DFT results

Within r²SCAN, CaMgF4 (space group I41/a) is found to have an atomic volume of 12.4 Å3/atom.